First-principles data

With HSE, we obtain for the Pb<sub>Ti</sub> defect in corundum-type titanium(III) oxide (substitution level 1/16) (remark: doubtful: it includes the strain energy of another functional's geometry) a ΔE<sub>sub</sub> of 6.18 eV.
Calculations on Cu substituting for Hg (site 1 of 3) in Ag4Hg3Sn2Se9 (P1) (1 in 6) with PET-OMAD-S (machine-learned potential) yield a ΔE<sub>sub</sub> of 0.25 eV.
Calculations on an Ir-for-Co substitution (next to 8 Co, 2 Nb and 2 W) in TiNbWCo9 (No. 38) (1 out of 18) with r²SCAN yield a ΔE<sub>sub</sub> of -0.63 eV.
Calculations on the Pb<sub>Ba</sub> defect in BaTeS<sub>3</sub> (Pnma, no. 62) (substitution level 1/8) with AM05 (remark: doubtful: it includes the strain energy of another functional's geometry) yield a ΔE<sub>sub</sub> of 3.90 eV.
Calculations on the S<sub>F</sub> defect (site 1 of 2) in CdBa<sub>2</sub>Se<sub>2</sub>F<sub>2</sub> (P-4m2, no. 115) (substitution level 1/8) with r²SCAN yield a ΔE<sub>sub</sub> of 6.18 eV.
With PBEsol+D3, we obtain for the Ga<sub>Ge</sub> defect in ordered AgGe<sub>0.5</sub>Si<sub>0.5</sub>Te<sub>2</sub> (Fmm2, no. 42) (substitution level 1/4) (remark: doubtful: it includes the strain energy of another functional's geometry) a ΔE<sub>sub</sub> of -0.37 eV.
Calculations on the N<sub>C</sub> defect (site 1 of 4) in Si<sub>2</sub>C (disilicon carbide) (Cm, no. 8) (substitution level 1/12) with HSE (remark: doubtful: it includes the strain energy of another functional's geometry) yield a ΔE<sub>sub</sub> of 0.77 eV.
Calculations on the Zn<sub>Si</sub> defect (site 2 of 2) in 4H-silicon carbide (P6<sub>3</sub>mc, no. 186) (substitution level 1/16) with WC (remark: doubtful: it includes the strain energy of another functional's geometry) yield a ΔE<sub>sub</sub> of 4.17 eV.
With GGA-PBEsol, we obtain for the Si<sub>Ga</sub> defect (next to 4 Sb) in ordered In<sub>0.25</sub>Ga<sub>0.75</sub>P<sub>0.5</sub>Sb<sub>0.5</sub> (P-4m2, no. 115) (substitution level 1/12) (remark: doubtful) a ΔE<sub>sub</sub> of 1.03 eV.
With r2SCAN+rVV10, we obtain for the Co<sub>Ge</sub> defect in rutile germanium dioxide (P4<sub>2</sub>/mnm, no. 136) (substitution level 1/8) a ΔE<sub>sub</sub> of 2.53 eV.
Calculations on P substituting for S in K2Li2SSe (P4mm) (1 in 4) with r²SCAN yield a ΔE<sub>sub</sub> of 3.34 eV.
With rMS-RPBEl, we obtain for the Sr<sub>Ba</sub> defect in GaIrBa<sub>2</sub>N (P4/mmm, no. 123) (substitution level 1/12) (remark: doubtful: it includes the strain energy of another functional's geometry) a ΔE<sub>sub</sub> of 0.05 eV.
With HSE, we obtain for Cu substituting for Ir in YIrSn (Pnma) (1 in 8) a ΔE<sub>sub</sub> of 1.08 eV.
With r²SCAN, we obtain for the W<sub>Si</sub> defect in Heusler FeCo<sub>2</sub>Si (substitution level 1/8) a ΔE<sub>sub</sub> of 3.16 eV.
Calculations on O substituting for F (site 4 of 6) in BaBi2F12 (P-1) (1 in 24) with r2SCAN+D3(BJ)-ATM yield a ΔE<sub>sub</sub> of 3.34 eV.
With r²SCAN, we obtain for the Au<sub>Pd</sub> defect (site 2 of 3) in Pd<sub>3</sub>Ca<sub>4</sub>Sb<sub>8</sub> (P-4m2, no. 115) (substitution level 1/6) a ΔE<sub>sub</sub> of 0.69 eV.
With r²SCAN, we obtain for the Sb<sub>Te</sub> defect (site 1 of 2) in Sn<sub>2</sub>SrTe<sub>3</sub> (C2/m, no. 12) (substitution level 1/15) (remark: doubtful: the cells may differ in a second way, such as a distortion that only some of them made, so their differences needn't come from the stated change) a ΔE<sub>sub</sub> of 1.36 eV.
Calculations on the Pb<sub>Cd</sub> defect in cinnabar-type cadmium telluride (P3<sub>1</sub>21, no. 152) (substitution level 1/12) with r²SCAN yield a ΔE<sub>sub</sub> of 0.44 eV.
Calculations on the Ni<sub>Si</sub> defect in Sc<sub>3</sub>Si<sub>2</sub> (P4/mbm, no. 127) (substitution level 1/12) with HSE yield a ΔE<sub>sub</sub> of 0.95 eV.
Calculations on the Ge<sub>As</sub> defect (9-fold site) in Rh<sub>6</sub>SrAs<sub>4</sub> (P-6m2, no. 187) (substitution level 1/12) with TM (remark: doubtful: it includes the strain energy of another functional's geometry) yield a ΔE<sub>sub</sub> of -0.35 eV.
Calculations on the Li<sub>Zn</sub> defect (next to 4 Ag, 2 Al and 6 Zn) in AlZn<sub>5</sub>Ag<sub>2</sub> (I4/mmm, no. 139) (substitution level 1/20) with HSE yield a ΔE<sub>sub</sub> of -0.76 eV.
Calculations on As substituting for Nb in KNbO3 (Pm) (1 in 6) with vdW-DF3-opt2 (remark: doubtful: it includes the strain energy of another functional's geometry) yield a ΔE<sub>sub</sub> of 6.82 eV.
Calculations on Ge substituting for C (site 3 of 5) in Nb2Si3C5 (P3m1) (1 in 20) with GGA-PBEsol yield a ΔE<sub>sub</sub> of 2.44 eV.
With r²SCAN, we obtain for the La<sub>Ba</sub> defect (10-fold site) in Al<sub>5</sub>Ba<sub>4</sub> (P6<sub>3</sub>/mmc, no. 194) (substitution level 1/16) a ΔE<sub>sub</sub> of 0.13 eV.